monoclinic CoCu$_{2}$ in C2/m by PET-OMat-S (machine-learned potential) → energy of formation 0.12 eV/atom